We ran PET-OMat-S+D3(BJ) (machine-learned potential) on SSeSn in Cm, monoclinic and found that its mean atomic volume is 24.3 Å^3/atom.
We ran HSEsol on Al₂AsP in R3m, rhombohedral and found that its calculated band-gap energy is 1.99 eV.
We ran GGA-PBEsol on substitutional P on the S site in AsSSbTe₂ in R3m, rhombohedral (1 out of 7) and found that its lattice parameter a is 3.988 angstrom, its cell length c is 28.71 angstrom, its average bond length at the dopant site (6 nearest neighbors) is 2.806 angstrom and its relative change in mean atomic volume is -0.301 %.
When the (100) surface plane of rutile tungsten(IV) oxide (4.9 Å slab) is calculated with DFT-LDA, the density of states N(E) averaged over approximately E_F ± 0.2 eV is 0.520 states/eV per atom.
When the (010) surface plane of gallium aluminum arsenide Ga₂AlAs₃ in Imm2, orthorhombic (6.1 Å slab) is calculated with optB88-vdW, the electron affinity (EA) is 4.89 eV.
When BiLi₄O₁₂TaV₂ in R3, rhombohedral is calculated with GGA-PBEsol, the m_h* (harmonic average over directions) is 1.609 m_0, the G_VRH is 52.42 GPa, the Young's modulus E in the Hill approximation is 134.9 GPa, the c11 is 185.2 GPa, the c12 is 62.75 GPa and the c13 is 59.39 GPa.
We ran PBEsol+D3(BJ) on the (010) surface of Mg3ZnO4 in C2/m (4.5 Å film) and found that its ionization potential is 3.98 eV.
We ran GGA-PBEsol on the (0001) surface plane of SnO₂ (tin(IV) oxide) in P3₂21, trigonal (6.3 Å slab) and found that its mean nearest-neighbor separation is 1.978 angstrom, its z_max − z_min of the slab's atomic positions is 3.168 angstrom and its smallest interatomic separation is 1.929 angstrom.